Computed values

crystal	case	functional	remark	result
non-crystalline O<sub>60</sub>La<sub>20</sub>Al<sub>20</sub>	Se-on-Al substitution (SeAl), site-averaged	hybrid DFT (HSE06)	this method missed its lab check; a learned potential made the glass; only 2 of 6 sites gave a value	vertical charge transition level above the VBM, charge +2 to +1 2.51 eV; vertical charge transition level below the CBM, charge +2 to +1 2.77 eV; vertical charge transition level above the VBM, charge +1 to 0 5.16 eV; vertical charge transition level below the CBM, charge +1 to 0 0.09 eV
non-crystalline O<sub>63.64</sub>Zr<sub>18.18</sub>Al<sub>18.18</sub>	Cr-on-Al substitution (CrAl), site-averaged	hybrid DFT (HSE06)	this method missed its lab check; a learned potential made the glass; only 1 of 6 sites gave a value	vertical charge transition level above the VBM, charge +2 to +3 -0.41 eV; vertical charge transition level below the CBM, charge +2 to +3 5.58 eV